First-principles data

* star-C4 adsorbed on Rh(111), star-C4: three bare carbon atoms around a fourth: optB88-vdW//rev-vdW-DF2 (remark: the same calculation in rev-vdW-DF2 missed its lab check) formation energy (against CH4(g) and H2(g)) 7.41 eV
* atomic Ir adsorbed on Ir(111) precovered with 3.9 CO per nm², 1.03 nm² cell: rev-vdW-DF2 (remark: this method missed its lab check on clean surfaces) formation energy (against Ir(s)) 2.24 eV, change in adsorption energy from the clean surface (positive if weaker) 0.41 eV